DFT results

- Mo3CrZrTi [R3m]: HISS bulk elastic modulus 215 GPa
- Au4YMg [F-43m]: rVV10 calculated bandgap energy 0.00 eV